| compound | space group | case | functional | remark | result |
|---|---|---|---|---|---|
| monoclinic hafnium(IV) oxide | - | Si(Hf)–N(i) center, charge -1, at a 4-fold site of O, C1 symmetry, local vibrational mode: the 2nd highest of 4 | r2SCAN | - | fraction of the mode's kinetic energy on an O atom 1.65 Å from the defect's Si (larger fraction of 2 such atoms) 0.40; proportion of the vibrational mode's kinetic energy localised on the silicon of the defect 0.27; fractional contribution to the mode's kinetic energy from the smaller contributor of 2 oxygen atoms 1.65 Å from the defect's silicon 0.19; fraction of the mode's kinetic energy on one O atom 1.45 Å from the defect N atom 0.02; proportion of the vibrational mode's kinetic energy localised on the nitrogen of the defect 0.02 |
| polar orthorhombic (Pca21) Hf0.5Zr0.5O2 with Ba on 3.12% of the cation sites and compensating vacancies on 1.56% of the O sites | - | (111) film at 0% biaxial strain, one quasi-random Zr16Hf15BaO63 cell | r²SCAN+rVV10 | - | average effective coordination number of Ba 7.0; mean bond length around Ba 2.596 Å; average effective coordination number of Hf 6.7; mean bond length around Hf 2.129 Å; average effective coordination number of Zr 6.6; mean bond length around Zr 2.143 Å |
| gas-phase reaction InMe3(NCMe) → InMe3 + MeCN | - | NCMe: acetonitrile | a collision-limit estimate on PBE0-D3(BJ) | not checked against measurements; at the collision or kT/h limit | upper-limit estimate of log10(k_∞ / s⁻¹) at T = 300 °C 13.1 |
| zinc blende SiGe | F-43m, #216 | Se(Si), ordered compound, not a random alloy, M_tot(q = +2) = 0 μB, M_tot(q = +1) = 1 μB | r2SCAN | this method missed its lab check | transition level ε(1+/2+) measured from the VBM 0.15 eV; transition level ε(1+/2+) measured down from the CBM 0.63 eV |
| amorphous InGaZnO4 with 6.9×10¹⁴ OH/cm² | - | reaction O-Sn(OMe)3* + H2O → O-Sn(OH)(OMe)2* + MeOH (co-reactant's ligand exchange; following O-H* + Sn(OMe)4 → O-Sn(OMe)3* + MeOH; the grafted Sn is bonded to one O and one OH of the surface), A = 1.16 nm² per surface cell | r²SCAN+rVV10 | one patch of a glass that a learned potential made | Sn-O bond length of the newly formed bond in the product 2.09 Å |
| ferroelectric LiTaO3 | R3c | Cu on Li's site | HSE06 | this method missed its lab check on levels | zero-phonon line for hole capture in charge state 0 3.10 eV; relaxation energy E_rel (hole capture, initial charge 0) 1.36 eV; average phonon energy for hole capture in charge state 0 52 meV; lower limit of the Huang-Rhys parameter for hole capture at q = 0 26.2; classical barrier for nonradiative hole capture in charge state 0 0.56 eV; PL peak position for radiative hole capture by the 0 charge state 1.74 eV |
| Si2N2O glass | - | reaction Si-N + H2 → Si-H + H-N of one molecule with one Si-N bond, at one 1.75 Å bond picked as typical, with the attacked Si bonded to 1 O and 3 N, and the leaving N to 3 Si at angles of 119° and 132° to the bond, at the transition state | r²SCAN+rVV10 | a learned potential made the glass; other bonds change too; the highest of 2 saddles | q_Bader(attacked Si) 3.10 e; net atomic charge of the leaving N from Bader analysis -2.13 e; Bader charge on the attacking H atom of the molecule -0.59 e; atoms-in-molecules (AIM) net charge of the transferred hydrogen 0.36 e |
| gas-phase dissociative electron attachment e⁻ + CoCp(CO)(N2) → Co(CO)(N2)⁻ + Cp | - | - | r²SCAN-D4//ωB97X-D3(BJ) | not checked against measurements; the double hybrid and the other functionals disagree; a ground state's spin is unsure | 0 K thermochemical threshold energy 2.38 eV |
| (2×1)-reconstructed Ge(100) surface with each dimer capped by one OH and one H and all OH on the same side of the row | - | band of the bend of OH bonded to Ge (4 modes per cell) at the reacting site before the step O-H* + SiMe3(NMe2) → O-SiMe3* + HNMe2, in-plane cell area of 1.3 nm² | PBEsol | not checked against measurements | infrared band strength per cell for out-of-plane polarisation 130 km/mol |
| C_i near the SiO2/4H-SiC interface, polar (0001) and (000-1) faces | - | 1.0 Å into the amorphous SiO2 from interface 1, the Si face, (0001), of 4H-SiC against SiO2, bonded to 1 H + 1 O + 1 Si at charge +2, bonded to 1 O + 3 Si at charge -2 | r2SCAN | one site in one model; includes a wider rearrangement of the stack; the defect moves or rebonds away from this site; the same calculation in HSE06 missed its lab check | U_eff (q = 0) 4.15 eV; U_eff (q = -1) -0.43 eV |
| Si–O bond cleavage in the low-k organosilicate cluster model Si(OSiH3)2(CH3)–OSiH3 by HF with H3PO4 in aqueous solution | - | 3 extra explicit H2O, [preassociated etchant] = 1 M, associative mechanism | r²SCAN-D4/SMD//B3LYP-D4 | this method missed its lab check; in ωB97M-V/SMD it lies below a neighboring minimum, so is no barrier from that side | ΔG‡ of TS2 (2 H transfers) measured from the separated reactants at 25 °C 55.7 kJ/mol |
| vapor-phase conversion of Ru(CO)4 into RuH(SiHCl2)(CO)4 via SiH2Cl2 oxidative addition | - | - | PW6B95-D3(BJ)//ωB97X-D3(BJ) | the same calculation in ωB97M-V missed its lab check on transition metals' reaction enthalpies | heat of reaction ΔH at 298 K -138.2 kJ/mol |
| alpha-quartz silicon(IV) oxide | P3_221, #154 | F(O)–H(i) center, charge -1, spin 1/2, about C1 symmetry, nucleus: H with 2 Si at 1.63 to 1.82 Å, part of the defect, 1.82 Å from the atom with the most spin | PBEsol on HSE06 geometries | this charge is never the stable one | ¹H Fermi contact coupling 373 MHz; axial component b of the ¹H hyperfine tensor (with A∥ = a + 2b) 2.70 MHz; integrated spin magnetization in the atom's Voronoi volume 0.237 electrons |
| amorphous 1:1:2 indium-gallium-zinc oxide | - | O atom (bonded to 2 Ga and 1 Zn; 2.69 Å from the defect) at an O vacancy holding two H (charge +2; as one H on metal and a hydroxyl; the missing O was bonded to 2 In and 2 Zn; nearest metals Zn at 1.8 Å, In at 2.1 Å, In at 2.4 Å, Zn at 3.0 Å and Ga at 3.4 Å) | r2SCAN | such values missed their lab check; a learned potential made the glass | ¹⁷O quadrupole coupling C_Q (eQV_zz/h) 3.99 MHz; EFG asymmetry parameter η 0.78 |
| amorphous In-Ga-Zn oxide (In:Ga:Zn = 2:3:1) | - | Ga atom (bonded to 4 O and 1 H; to 5 O without the defect; 1.87 Å from the defect) at an O vacancy holding one H (charge +1; as H on metal; the missing O was bonded to 1 In, 2 Ga and 1 Zn; nearest metals Ga at 2.0 Å, Ga at 2.2 Å, Zn at 2.2 Å, In at 2.6 Å and Ga at 2.9 Å) | HSE06 on r²SCAN geometries | such values missed their lab check; a learned potential made the glass; includes a lasting rearrangement of the glass | ⁷¹Ga quadrupolar coupling constant C_Q -12.4 MHz |
| gaseous Mo(PF3)3 | - | - | PBE0-D3(BJ) | - | R(Mo-P), central atom-ligand 2.197 Å; IAO net atomic charge on the central molybdenum atom -0.35 e; Q_Bader of the central Mo 0.55 e |
| Al3Ti (titanium trialuminide) | I4/mmm, #139 | randomly placed Al atoms on Ti sites, DO22 structure, 3.1 defects/100 lattice sites = 12% of Ti positions | PBEsol | - | atomic RMSD from ideal lattice sites 0.05 Å; largest principal strain against the perfect crystal at equal volume (in any cell, uncertain by up to 2 points) 1.4 % |
| amorphous 10:1:1 indium-gallium-zinc oxide | - | Ga atom (bonded to 5 O; 3.70 Å from the defect) at interstitial H (charge -1; as a hydroxyl; nearest metals In at 2.6 Å, In at 2.7 Å, In at 2.7 Å, In at 2.8 Å and In at 2.9 Å) | r2SCAN | not checked against measurements; a learned potential made the glass; it may ionize in a larger cell; metals trap two of the electrons, and in HSE06 such forms are almost never as stable as charge +1; without the cell's charged background, about 0.2 eV higher per unit of positive charge; with the core hole its sign may differ | Ga 1s binding energy shift without final-state effects, relative to the Ga average in the defect-free film 0.27 eV; Ga 1s binding energy shift without final-state effects, relative to the same atom in the absence of the defect 0.03 eV |
| monolayer MoS2 on a polar monolayer of α-In2Se3-type Al2Se3 | - | 2×2 on √3×√3 cells, rotated by 30°, the polar layer strained to fit, the polar layer's dipole away from MoS2, which lies on its sixfold side | rev-vdW-DF2 | not checked against measurements | vacuum-aligned VBM (upper-side vacuum) -6.163 eV; CB edge position vs. top vacuum level -5.017 eV |
| interstitial Ru solute atom in hydrogenated amorphous silicon carbonitride SiCN:H (39% H) | - | q = +2, midgap Fermi level, mean over the most stable site in each supercell | r²SCAN+rVV10 on r²SCAN geometries | not checked against measurements; the glass is a bond-switching model; the glass settled further in some cells | formation energy in the Ru-rich limit (bulk Ru reference) 4.63 eV; solution energy (atomic Ru reference) -2.04 eV |
| clean (110) surface of molybdenum | - | 1-hexyne adsorbed, A = 1.12 nm² per cell | r²SCAN+rVV10 | - | μ_cell(after adsorption) − μ_cell(before adsorption), positive for the positive end outward 0.47 e Å; change in work function upon adsorption -0.79 eV; zero-point vibrational energy correction to E_ads -0.02 eV; harmonic adsorption entropy at 250 °C and 1 bar -211 J/(mol K) |
| O_i in an Pt(111)/a-Al2O3/Pt(111) stack | - | 1.5 Å from the outermost atomic plane of the electrode at interface 2, 9.9×10¹³ cm⁻² | LAK | one site in one model; run without spin | number of electrons the electrode gains from the defect, from Bader analysis -1.09; net atomic charge of O from Bader analysis -1.21 e |
| Cu_i in amorphous CaMgSi2O6 | - | charge state +2, averaged over the lowest-energy site in each cell | r2SCAN | a learned potential made the glass | Cu Bader charge 1.19 e; total magnetic moment 1 μ_B |
| (0001)-oriented α-Al2O3 with a hydroxylated surface (15.3 bridging OH sites/nm²) | - | band of the O-H stretch of weakly hydrogen-bonded OH bonded to two Al (the higher in wavenumber of 2 such; one mode per cell) at the reacting site after the step O-H* + SiMe2(NMe2)2 → O-SiMe2(NMe2)* + HNMe2, in-plane cell area of 1.4 nm² | PBEsol | not checked against measurements; the product may have lower forms; rough, from few k-points | in-plane infrared intensity I_x + I_y per cell 14 km/mol |
| W atom occupying an Ta site in amorphous Ta50Si20N30 | - | site-averaged | r2SCAN | a learned potential made the glass | W Bader charge 0.56 e; QTAIM atomic volume of W 16.4 Å3; μ(W) 0.0 μ_B; separation of the tungsten atom from its closest neighbor 2.09 Å |
| aqueous HO2⁻ etch step that breaks the Si-O bond of the SiO2 model cluster SiF3-OSiH3 but not the etchant's O-O bond | - | explicit solvation by 3 further H2O, 1 mol dm⁻³ etchant, by an associative mechanism | ωB97M-V/SMD//B3LYP-D4 | this method missed its lab check | G(reactant complex) − G(separated reactants) at 25 °C 20.5 kJ/mol; Gibbs free energy of the first intermediate (adduct) relative to the separated reactants at 25 °C -58.2 kJ/mol; Gibbs energy at 25 °C of the second transition state, where the silicon–oxygen bond forms, referenced to infinitely separated reactants -39.6 kJ/mol; Gibbs free energy of the second intermediate (adduct) relative to the separated reactants at 25 °C -47.0 kJ/mol; Gibbs free energy of TS3 (3 H transfers) relative to the separated reactants at 25 °C -17.9 kJ/mol; Gibbs free energy of the third intermediate (adduct) relative to the separated reactants at 25 °C -50.4 kJ/mol |
| CsCl-type RhZn | - | - | PBEsol | not checked against measurements | squared intraband plasma frequency in energy units, ħ²ω_p² 51.1 eV² |
| gaseous indium triiodide (InI3) | - | In atom (bonded to 3 I), free molecule | RPBE ΔSCF on r²SCAN+rVV10 geometries | its lab check passed, but lacked some of these elements; its calibration, in a metal, may not carry over | binding energy E_b of the indium 3d5/2 level with respect to the vacuum level on a scale anchored to one measured peak 452.16 eV |
| gas-phase reaction LaEt3 → LaHEt2 + C2H4 | - | - | PBE0-D3(BJ) | not checked against measurements; the saddle lies below the separated products | one-step enthalpic barrier at 298 K 89.8 kJ/mol; activation entropy ΔS‡ at T = 298 K and p = 1 bar for a single step 1 J/(mol K) |
| 4H-SiC | P63mc | P on Si's site next to interstitial C, 4H polytype, charge 0, spin 1/2, on the hexagonal site of Si, about Cs symmetry, nucleus: P with 4 C at 1.67 to 1.82 Å, part of the defect, 1.67 Å from the atom with the most spin | PBEsol on HSE06 geometries | - | integrated spin magnetization in the atom's Voronoi volume 0.039 electrons |
| O-vacancy defect near the interface between Al2O3 and GaN(0001) | - | 1.1 Å into the amorphous Al2O3 from interface 1, the Ga face, (0001), of GaN against Al2O3, total charge 0, reaction: the O vacancy + H2 → 2 H on its cations | HSE06 | one path at one site in one model; not checked against measurements | E_IS − E(site⁰) − E(H2, gas) 0.86 eV; apparent activation energy relative to the separated neutral site and gas-phase H2 1.26 eV; energy of the final state with respect to the neutral site plus free H2 -0.65 eV |
| m-Hf0.5Zr0.5O2 (space group P21/c) with substitutional Al at 6.25% and Y at 6.25% of cation sites plus charge-compensating vacancies at 3.12% of O sites | - | relaxed lattice parameters and positions (zero stress), one Hf14Zr14Al2Y2O62 SQS, no configurational averaging | r²SCAN+rVV10 | not checked against measurements | pseudocubic short-axis length 5.141 Å; b_pc (a_pc ≤ b_pc ≤ c_pc) 5.186 Å; longest edge of the pseudocubic cell 5.277 Å |